Calculated properties

Within r2SCAN, Li on the Ge site in Ca4GeSe5 (I4) (on 1 of 4 sublattice sites) is found to have a unit-cell parameter a of 9.301 Å, a lattice constant c of 5.901 Å, a doped-site bond distance d_avg, averaged over the 6 nearest neighbours of 2.991 Å and a lattice volume change on a per-atom basis of -0.945 %.